DFT results

1. NV⁻ center in 3C-SiC with three side Sn atoms under (−1, −1, +2)% strain: r²SCAN with broken-symmetry determinants energy of the singlet state above the triplet 0.21 eV
2. NV (q = −1) in diamond in the strain state (+1.5%, +1.5%, +1.5%): r²SCAN energies of spin-polarised determinants energy of the singlet state above the triplet 0.28 eV